[DFT (PBEsol)] Be3HgS2Te2 (space group P3m1, trigonal): hole effective mass m_h* harmonically averaged over directions = 0.386 m₀
[RPBE+D3] ordered In0.125Ga0.875Se (space group P3m1, trigonal), under +2.4% shear between [1-100] and [0001]: hole effective mass m_h* harmonically averaged over directions = 0.275 m₀